* Mg1 Ni4 Sc1 [F-43m]: DFT (PBEsol) mean density of states in a window of roughly ±0.4 eV centred on E_F 0.838 states/eV per atom
* Al1 Sc2 Zn1 [Cmmm]: r2SCAN meta-GGA mean density of states in a window of roughly ±0.4 eV centred on E_F 0.571 states/eV per atom
* Hf1 Ir6 Sc4 Ti1 [C2/m]: HSE06 hybrid DFT mean density of states in a window of roughly ±0.4 eV centred on E_F 0.263 states/eV per atom
* Cu1 Mg4 Sc4 Zn1 [Cmmm]: r2SCAN+rVV10 mean density of states in a window of roughly ±0.4 eV centred on E_F 0.819 states/eV per atom
* Al1 Mg1 Mn1 [Pmmm]: HSE06 hybrid DFT mean density of states in a window of roughly ±0.4 eV centred on E_F 0.395 states/eV per atom, spin polarization around the Fermi energy -29.88 %, maximum spin magnetic moment on a single atom 3.956 Bohr magnetons
* Al2 O3 S5 W2 [P1]: BEEF-vdW mean density of states in a window of roughly ±0.4 eV centred on E_F 0.310 states/eV per atom
* germanium ditelluride [P-3m1]: WC mean density of states in a window of roughly ±0.4 eV centred on E_F 0.606 states/eV per atom
* Nb1 S3 V2 [R32]: DFT (PBEsol) mean density of states in a window of roughly ±0.4 eV centred on E_F 0.719 states/eV per atom, arithmetic mean of the Voigt and Reuss shear moduli 118.4 GPa, polycrystalline Young's modulus (Hill) 293.7 GPa, maximum phonon frequency at Γ (simulation cell) 423.0 cm^-1, mixing energy relative to NbS and VS in the P-6m2 structure 26.12 meV/atom, Poisson's ratio from the Hill-averaged bulk and shear moduli 0.240
* Al3N2As [P63mc], on the lattice of Ga3N2As: DFT-LDA mean density of states in a window of roughly ±0.4 eV centred on E_F 0.170 states/eV per atom
* As1 Ni1 Sb1 [P21/c], on the lattice of IrSbAs: optB88-vdW mean density of states in a window of roughly ±0.4 eV centred on E_F 0.521 states/eV per atom
* B2 Cd1 [P6/mmm]: vdW-DF-cx mean density of states in a window of roughly ±0.4 eV centred on E_F 0.237 states/eV per atom
* Au1 La5 [P4/mmm]: BEEF-vdW mean density of states in a window of roughly ±0.4 eV centred on E_F 1.583 states/eV per atom
* Mn1 Y2 Zn3 [P4/mmm]: DFT-LDA mean density of states in a window of roughly ±0.4 eV centred on E_F 0.819 states/eV per atom, spin polarization around the Fermi energy -16.42 %, maximum spin magnetic moment on a single atom 3.715 Bohr magnetons
* Ti3TaNb2W3Al3 [Cmm2]: r2SCAN meta-GGA mean density of states in a window of roughly ±0.4 eV centred on E_F 0.531 states/eV per atom, maximum phonon frequency at Γ (simulation cell) 334.2 cm^-1, mixing energy relative to TiNbWAl and TiTaWAl in the P4mm structure 0.363 meV/atom
* P1 Se2 Ti1 Zr1 [P2/m]: HSE06+D3(BJ) mean density of states in a window of roughly ±0.4 eV centred on E_F 0.295 states/eV per atom, arithmetic mean of the Voigt and Reuss shear moduli 44.86 GPa, polycrystalline Young's modulus (Hill) 110.0 GPa, maximum phonon frequency at Γ (simulation cell) 425.5 cm^-1, mixing energy relative to Ti2PSe2 and Zr2PSe2 in the R-3m structure 34.29 meV/atom, Poisson's ratio from the Hill-averaged bulk and shear moduli 0.226
* Hf3 Nb5 Ru4 [I4/mmm], +2% uniaxial strain along [001], other dimensions held: DFT (PBEsol) mean density of states in a window of roughly ±0.4 eV centred on E_F 0.826 states/eV per atom, E(ε) − E(0) 4.915 meV/atom, uniaxial stress (tension positive) 4.483 GPa
* CoPtCu10 [C2/m], at 1.5 GPa: r2SCAN meta-GGA mean density of states in a window of roughly ±0.4 eV centred on E_F 0.337 states/eV per atom, spin polarization around the Fermi energy -12.95 %, maximum spin magnetic moment on a single atom 1.897 Bohr magnetons
* Ga1 Hf3 Ni6 Zn2 [Immm]: OFR2 mean density of states in a window of roughly ±0.4 eV centred on E_F 0.664 states/eV per atom
* Ga3 N2 Sb1 [Cm]: DFT (PBEsol) mean density of states in a window of roughly ±0.4 eV centred on E_F 0.196 states/eV per atom
* Bi3 Hf1 Hg1 La1 [P21/m]: DFT (PBEsol) mean density of states in a window of roughly ±0.4 eV centred on E_F 0.436 states/eV per atom, arithmetic mean of the Voigt and Reuss shear moduli 24.19 GPa, polycrystalline Young's modulus (Hill) 63.95 GPa, Poisson's ratio from the Hill-averaged bulk and shear moduli 0.322, polycrystalline longitudinal sound velocity 2.848 km s⁻¹, polycrystalline transverse sound velocity 1.460 km s⁻¹
* Co2 Nb1 [Immm]: DFT (PBEsol) mean density of states in a window of roughly ±0.4 eV centred on E_F 1.337 states/eV per atom, spin polarization around the Fermi energy -36.96 %, maximum phonon frequency at Γ (simulation cell) 281.6 cm^-1, maximum spin magnetic moment on a single atom 0.876 Bohr magnetons
* TaV3Nb2Ru2 [Fmmm]: DFT-LDA mean density of states in a window of roughly ±0.4 eV centred on E_F 0.699 states/eV per atom
* Nb8Te3Se [I4mm]: rVV10 mean density of states in a window of roughly ±0.4 eV centred on E_F 0.676 states/eV per atom, arithmetic mean of the Voigt and Reuss shear moduli 31.16 GPa, polycrystalline Young's modulus (Hill) 80.78 GPa, maximum phonon frequency at Γ (simulation cell) 241.7 cm^-1, mixing energy relative to Nb2Se and Nb2Te in the P4/nmm structure 0.781 meV/atom, Poisson's ratio from the Hill-averaged bulk and shear moduli 0.296
* Nb1 Pt2 Se8 Sn1 [P2/m]: rMS-RPBEl mean density of states in a window of roughly ±0.4 eV centred on E_F 0.275 states/eV per atom